Computed values

| Compound | Symmetry | Case | Functional | Remark | Result |
|---|---|---|---|---|---|
| amorphous oxide with a metal composition of In:Ga:Zn = 10:1:1 | - | O atom (neighbours In at 2.08 Å (which has 5 O), In at 2.22 Å (5 O), In at 2.25 Å (5 O), In at 2.36 Å (6 O)), quenched structure 5, no defects, broadening of 1 eV, energy axis shifted so the ZnO peak matches experiment | r2SCAN with half a core hole | such values missed their lab check; a learned potential made the glass | leading-edge position of the O K-edge XAS at σ$_{abs}$ = 0.25 Mb 531.24 eV; E$_{centroid}$ (O K-edge XAS, 528–548 eV) 538.15 eV; energy position of peak 1 of 3 in the O K-edge X-ray absorption near-edge structure 533.3 eV; O K-edge XAS peak position (peak 2 of 3) 536.8 eV; O K-edge XANES peak position (peak 3 of 3) 539.9 eV |
| clean Mo(100) surface after addition of 7.6 N/nm² | - | recoil ejection of N from the surface, 0.79 nm² slab at 0 K, N launched along the outward normal from 0.03 Å below the top atom, 4 bonds to substrate Mo | RPBE on r2SCAN geometries | the same calculation in r2SCAN missed its lab check on differences between elements' cohesive energies | rigid dissociation energy for loss of neutral N (no atoms relaxed) 6.80 eV |
| rhodium (Rh) | Fm$\bar{3}$m | F-O complex (off-center substitutional F at the Rh site, interstitial O), 108-site cell, pair separation 2.22 Å, no common host neighbours, F with 3 and O with 3 Rh neighbours | r2SCAN | - | minimum O-Rh distance 1.92 Å |
| amorphous oxide with a metal composition of In:Ga:Zn = 1:4:1 | - | Ga atom (neighbours O at 1.87, 1.87, 1.91 and 2.01 Å; H at 1.80 Å; nearest metal In at 2.95 Å; 1.8 Å from the defect) at interstitial H (charge -1; as H on metal; nearest metals Ga at 1.8 Å, In at 1.9 Å, Ga at 2.8 Å, Ga at 3.0 Å and Zn at 3.2 Å) | LAK on r2SCAN geometries | such values missed their lab check; a learned potential made the glass; usually not the lowest form at this charge | ⁷¹Ga QCC (C_Q) 21.2 MHz; electric-field-gradient (EFG) asymmetry η 0.12 |
| am-In$_{2}$O$_{3}$ | - | O atom (bonded to 4 In; 3.72 Å from the defect) at interstitial H (charge -1; as H on metal; nearest metals In at 2.1 Å, In at 2.2 Å, In at 2.4 Å, In at 2.5 Å and In at 3.2 Å) | r2SCAN | such values missed their lab check; a learned potential made the glass; usually not the lowest form at this charge; includes a lasting rearrangement of the glass | ¹⁷O QCC (C_Q) -2.99 MHz; electric-field-gradient (EFG) asymmetry η 0.54 |
| bare W(110) surface | - | one impact of a neutral 5 eV Cl atom, normal incidence, impact line 0.87 Å from a top W atom and 0.84 Å from another W atom 2.1 Å below the top, slab at 0 K | r2SCAN molecular dynamics | the total energy wasn't well conserved; one trajectory, not a mean | kinetic energy of all atoms neither sputtered nor reflected at the end of the run (704 fs) 1.62 eV; increase in potential energy at the end of the 704 fs run 0.43 eV; energy transferred to the surrounding solid, modelled by damping, over the full 704 fs trajectory 2.73 eV |
| Ru(chd)(CO)3 adsorbed on Al-terminated RuAl(100) precovered with 1.2 chd per nm² | - | 1.61 nm² cell, chd: 1,3-cyclohexadiene | RPBE//rev-vdW-DF2 | the same calculation in rev-vdW-DF2 missed its lab check on clean surfaces | adsorption energy E$_{ads}$ (negative = bound) 0.49 eV; change in adsorbate binding energy from the clean surface (positive = weakened, negative = strengthened) 0.20 eV |
| R3m phase of InGaZnO$_{4}$ with lanthanum impurities occupying 6.25% of the gallium lattice sites (7.7×10²⁰ per cm³) | - | non-SOC calculation, crystal with distinct Ga and Zn layers, ordered array of charge-neutral dopants, undoped lattice constants from r2SCAN | r2SCAN | not checked against measurements | host-band free-carrier count per dopant 0.00 |
| ZrO$_{2}$($\bar{1}$11) (monoclinic, clean surface) | - | band of the Hf-Cl stretch of Cl bonded to Hf (one mode per cell) at the reacting site after the step HfCl3* → HfCl2* + Cl* (earlier: HfCl4 dissociates at its bond to Cl), in-plane cell area of 1.3 nm² | r2SCAN+rVV10 | not checked against measurements; the product may have lower forms; less sure, as it couples to atoms that were held | IR intensity per cell with the field normal to the surface 15 km/mol |
| H_O (one H on an O site) in amorphous In-W-Zn oxide with In:W:Zn = 3:1:2 | - | site mean | r2SCAN + transition-state theory | a learned potential made the glass; not checked against measurements | common logarithm of the jump frequency in s⁻¹ for the lowest-barrier H migration step among metal cations, charge state +1, at 100 °C -4.6; common logarithm of the jump frequency in s⁻¹ for the lowest-barrier H migration step among metal cations, charge state +1, at 250 °C 0.3; common logarithm of the jump frequency in s⁻¹ for the lowest-barrier H migration step among metal cations, charge state +1, at 400 °C 3.0 |
| reaction Al(Me-amd)I2* → AlI$_{2}$* + Me-amd* on Al-terminated Ni$_{2}$Al$_{3}$(10$\bar{1}$1) | - | Me-amd: N,N'-dimethylacetamidinate | optB88-vdW//rev-vdW-DF2 | the same calculation in rev-vdW-DF2 missed its lab check; only an estimate, as no saddle converged | E$_{TS}$ − E(gas-phase reactant) -1.67 eV |
| rutile tin dioxide | - | $\mathrm{Hg_{Sn}}$ center, net magnetization 1 μB (q = -1), 0 μB (q = -2) | DD-r2SCAN | such values missed their lab check | luminescence band width at 0 K for capture of a hole by the defect with charge -2 0.45 eV |